ωB97M-V//r²SCAN+rVV10 gives the reaction ZrH4* → Zr vacancy + ZrH4(g) at a top Zr atom (originally bonded to 6 F; already out on the surface, 6.4 Å from its lattice site) on fluorinated m-ZrO₂(-111), F areal density 18.0 × 10¹⁴ cm⁻² (reconstructed surface, 1.33 nm² cell) (remark: not checked against measurements; includes a rearrangement of the surface; the surface has many rebuilt forms, and lower ones may exist; the surface is metastable, as it has a lower form) a desorption energy of the etch product of 4.10 eV.